Simulation summary

With r²SCAN+rVV10, we obtain for cubic YbHg(100)/ferroelectric orthorhombic ZrO2(100) (remark: this method failed a lab check: work of separation) an interface separation energy of 2.44 J/m^2.
With r2SCAN meta-GGA, we obtain for Ga_Si at the ZrSi2(010)/Si(001) interface (1.69×10¹⁴ atoms/cm²) (remark: the contact is strongly strained; a lone dopant may differ; an idealized interface; this method failed its lab check) a solute energy measured from the principal interface site (substitutional for Si, third ZrSi2 atomic plane) of 0.01 eV and an energy for Si-site substitution in the ZrSi2 interior with respect to the main interfacial site of -0.14 eV.
Calculations on tetragonal Nb4N5(100)/orthorhombic SrZnO2(101) with r²SCAN+rVV10 yield a shortest nearest-neighbor distance across the interface of 2.09 Å and an interfacial dipole of 1.19 eV.
With r²SCAN+rVV10 with HSE06 band edges, we obtain for tetragonal Pt3Ge(101)/tetragonal SnO2(101) (remark: this method failed a lab check: a barrier's change between two metals on one substrate) an electron injection barrier of 0.45 eV and a hole injection barrier of 2.40 eV.
Calculations on a tetragonal InGaP2(100) [zincblende (110)]/tetragonal AgAlS2(101) junction with r²SCAN+rVV10 with HSE06 band edges yield a valence band step from AgAlS2 to InGaP2 of 0.96 eV and a conduction band step from AgAlS2 to InGaP2 of -0.45 eV.
Calculations on Ag(111) bonded to YF3(010) with r²SCAN+rVV10 yield a film–substrate separation of 2.64 Å.
With r²SCAN+rVV10, we obtain for Mo(110) bonded to LiTaO3(11−20) a film–substrate separation of 1.50 Å.
Calculations on interstitial H at the Al0.25Ga0.75As/GaAs(001) interface (0.78×10¹⁴ atoms/cm²) with r2SCAN meta-GGA yield an energy of segregation to the interface from within GaAs of -0.03 eV and an energy of segregation to the interface from within Al0.25Ga0.75As of 0.00 eV.
Calculations on Os(0001) bonded to diamond-type C(110) with r²SCAN+rVV10 with HSE06 band edges yield an electron injection barrier of 4.09 eV.
With r²SCAN+rVV10, we obtain for P-6m2 TaN(10-10) on Pm-3m CsPbBr3(100) a shortest nearest-neighbor distance across the interface of 3.19 Å and an interfacial dipole of 0.48 eV.
With r²SCAN with HSE06 band edges, we obtain for YGa6 on InAs(001) (remark: this method failed its lab check) an electron injection barrier of -0.51 eV and a hole injection barrier of 0.76 eV.
With r²SCAN+rVV10 with HSE06 band edges, we obtain for cubic YP(100)/chalcopyrite AgInTe2(001) (remark: this method failed a lab check: a barrier's change between two metals on one substrate) an electron injection barrier of 0.57 eV and a hole injection barrier of 0.23 eV.